Calculated properties

compound	space group	case	functional	remark	result
WC	No. 187	WC structure, under uniaxial compressive stress along [0001]	r2SCAN	-	dilatation ΔV/V0 at an applied compressive strain of 0.8% -0.5 %; dilatation ΔV/V0 at an applied compressive strain of 2% -1.3 %; dilatation ΔV/V0 at an applied compressive strain of 4% -2.5 %; dilatation ΔV/V0 at an applied compressive strain of 6% -3.7 %; dilatation ΔV/V0 at an applied compressive strain of 8% -4.8 %; dilatation ΔV/V0 at an applied compressive strain of 10% -5.8 %
CoFe	No. 221	tensile loading in the [100] direction, uniaxial stress state	PBEsol	-	dilatation at 12.5% applied strain in tension 1.4 %; dilatation at 13.1% applied strain in tension 1.4 %; dilatation at 13.8% applied strain in tension 1.3 %; dilatation at 15% applied strain in tension 1.1 %
ZrC	No. 225	tensile loading in the [110] direction, uniaxial stress state	r2SCAN	past the first instability in r2SCAN	dilatation at 30% applied strain in tension 19.5 %; dilatation at 32.5% applied strain in tension 21.1 %; dilatation at 35% applied strain in tension 22.3 %; dilatation at 37.5% applied strain in tension 23.3 %
Mo5Si3	No. 140	W5Si3-type crystal, [001] tensile test, cell otherwise free to relax	r2SCAN	past the first instability in r2SCAN	dilatation at 25% applied strain in tension 13.3 %; dilatation at 27.5% applied strain in tension 14.8 %; dilatation at 30% applied strain in tension 16.2 %; dilatation at 32.5% applied strain in tension 17.7 %; dilatation at 35% applied strain in tension 19.3 %; dilatation at 37.5% applied strain in tension 20.7 %
Pt	No. 225	tensile loading in the [111] direction, uniaxial stress state	r2SCAN	a lower, probably false magnetic state was set aside; past the first instability in r2SCAN	dilatation at 5% applied strain in tension 1.4 %; dilatation at 7.5% applied strain in tension 2.6 %; dilatation at 10% applied strain in tension 3.9 %; dilatation at 12.5% applied strain in tension 5.3 %; dilatation at 15% applied strain in tension 6.9 %; dilatation at 17.5% applied strain in tension 8.5 %
Sb2Te3	No. 166	tetradymite structure, uniaxial tensile stress along [2-1-10]	r2SCAN+rVV10	past the first instability in r2SCAN+rVV10	dilatation at 7.5% applied strain in tension 1.8 %; dilatation at 10% applied strain in tension 2.1 %; dilatation at 12.5% applied strain in tension 1.5 %; dilatation at 13.8% applied strain in tension 0.8 %; dilatation at 15% applied strain in tension 0.2 %; dilatation at 17.5% applied strain in tension -0.5 %
Mo	Im-3m	ordered alloy with Y on 1 of 16 Mo sites, neutral Mo15Y cell of symmetry Pm-3m, in tension along [100], other stresses relaxed	r2SCAN	-	dilatation at 1% applied strain in tension 0.5 %; dilatation at 2.5% applied strain in tension 1.2 %; dilatation at 5% applied strain in tension 2.5 %; dilatation at 7.5% applied strain in tension 3.6 %; dilatation at 10% applied strain in tension 4.7 %; dilatation at 12.5% applied strain in tension 5.3 %
ZrN	No. 225	tensile loading in the [211] direction, uniaxial stress state	r2SCAN	-	dilatation at 15% applied strain in tension 7.8 %; dilatation at 16% applied strain in tension 8.3 %; dilatation at 17.5% applied strain in tension 9.2 %; dilatation at 20% applied strain in tension 10.8 %
TaN	No. 189	ε-phase, [0001] tension, all other stress components relaxed	r2SCAN	past the first instability in r2SCAN	dilatation at 35% applied strain in tension 23.2 %; dilatation at 37.5% applied strain in tension 24.7 %; dilatation at 40% applied strain in tension 26.2 %
PtSi	No. 62	structure type MnP, b < a < c, shear plane (010), shear direction [100], all other σij = 0	r2SCAN	in r2SCAN the structure is unstable, or nearly so, even before it's strained	volume strain εV under 1.4% applied shear strain 0.0 %; volume strain εV under 3.5% applied shear strain 0.1 %; volume strain εV under 7% applied shear strain 0.4 %; volume strain εV under 10.5% applied shear strain 0.9 %; volume strain εV under 14% applied shear strain 1.5 %; volume strain εV under 17.5% applied shear strain 2.1 %
Co	No. 194	tensile loading in the [0001] direction, uniaxial stress state	PBEsol	past the first instability in PBEsol	dilatation at 27.5% applied strain in tension 19.2 %; dilatation at 30% applied strain in tension 21.2 %; dilatation at 32.5% applied strain in tension 23.2 %; dilatation at 35% applied strain in tension 25.2 %
P	No. 64	A17 type, a < c < b, (010)[101] shear with the other stress components relaxed	r2SCAN+rVV10	-	volume strain εV under 15.8% applied shear strain 2.1 %; volume strain εV under 17.5% applied shear strain 2.5 %
Ni	No. 225	tensile loading in the [100] direction, uniaxial stress state	PBEsol	past the first instability in PBEsol	dilatation at 45% applied strain in tension 25.4 %
Nb	No. 229	shear plane (110), shear direction [001], remaining stresses zero	r2SCAN	the structure may change to another form before the highest stress	volume strain εV under 21% applied shear strain 1.0 %; volume strain εV under 24.5% applied shear strain 1.5 %; volume strain εV under 28% applied shear strain 2.1 %; volume strain εV under 31.5% applied shear strain 2.6 %
PtAl2	Fm-3m	fluorite-type structure, under a constant hydrostatic pressure of 8 GPa, in tension along [100], other stresses relaxed, stress and strain counted from the hydrostatic state	r2SCAN	-	dilatation at 1% applied strain in tension 0.2 %; dilatation at 2.5% applied strain in tension 0.5 %; dilatation at 5% applied strain in tension 0.9 %; dilatation at 7.5% applied strain in tension 1.3 %
Ge	No. 227	ordered Sb-for-Ge substitution (1 per 16 Ge sites), neutral Ge15Sb supercell, space group R3m, uniaxial tension along [111], all other stress components relaxed	r2SCAN	-	dilatation at 15% applied strain in tension 10.5 %; dilatation at 17.5% applied strain in tension 12.7 %; dilatation at 20% applied strain in tension 15.1 %; dilatation at 22.5% applied strain in tension 18.0 %